First-principles data

compound; symmetry; system; method; result
O6Pb2TiZr; Pmm2, no. 25; -0.75% uniaxial strain along [100]; GGA-PBEsol; "d_max from Zr to its first coordination shell 2.339 angstrom; mean lateral strain ε_lat 0.319 %"
ZrCl4; P2/c; -2.4% uniaxial strain along [100]; PBE+D3(BJ); "d_max from Zr to its first coordination shell 2.681 angstrom; mean lateral strain ε_lat 0.859 %"
Zr2HfTiO8; Immm; -1.6% biaxial strain in the (001) plane; GGA-PBEsol; "d_max from Zr to its first coordination shell 2.109 angstrom; relative change in the (001) interplanar spacing 0.580 %"
alpha-SiZr; -; -; GGA-PBEsol; d_max from Zr to its first coordination shell 2.904 angstrom
Co4HfSi4Zr; Cmmm, no. 65; -; GGA-PBE; d_max from Zr to its first coordination shell 3.049 angstrom
Hf2O8SnZr; Cmmm, no. 65; at 3 GPa; GGA-PBE; "d_max from Zr to its first coordination shell 2.112 angstrom; (V − V_0)/V_0 -1.480 %"
S4SnZr; P2/m, no. 10; at 1.5 GPa; PBE+D3(BJ); "d_max from Zr to its first coordination shell 2.593 angstrom; (V − V_0)/V_0 -3.848 %"
ZrP2; Pnma; +1% uniaxial strain along [010]; GGA-PBE; "d_max from Zr to its first coordination shell 2.816 angstrom; mean lateral strain ε_lat -0.213 %"
BaPbZr2O6; Cm; -1.5% biaxial strain in the (100) plane; GGA-PBEsol; "d_max from Zr to its first coordination shell 2.157 angstrom; relative change in the (100) interplanar spacing 1.296 %"
Sr3ZrHfTiO9; Amm2; at 20 GPa; LDA; "d_max from Zr to its first coordination shell 2.026 angstrom; (V − V_0)/V_0 -8.619 %"
GeO8SiZr2; Pmmm, no. 47; -1% biaxial strain in the (010) plane; GGA-PBEsol; "d_max from Zr to its first coordination shell 2.085 angstrom; relative change in the (010) interplanar spacing 0.331 %"
O9Pb3TiZr2; Cm, no. 8; +2.25% uniaxial strain along [001]; GGA-PBE; "d_max from Zr to its first coordination shell 2.316 angstrom; mean lateral strain ε_lat -0.593 %"
Hf3O8Zr; Pmm2, no. 25; -1% uniaxial strain along [001]; LDA; "d_max from Zr to its first coordination shell 2.314 angstrom; mean lateral strain ε_lat 0.123 %"
C7Ta5Zr2; C2/m, no. 12; -1.6% uniaxial strain along [001]; GGA-PBEsol; "d_max from Zr to its first coordination shell 2.294 angstrom; mean lateral strain ε_lat 0.333 %"
Hf2O8TaZr; Amm2, no. 38; -3% uniaxial strain along [010]; GGA-PBEsol; "d_max from Zr to its first coordination shell 2.376 angstrom; mean lateral strain ε_lat 1.132 %"
CN3Zr4; Cmmm, no. 65; -2% uniaxial strain along [001]; GGA-PBE; "d_max from Zr to its first coordination shell 2.341 angstrom; mean lateral strain ε_lat 0.499 %"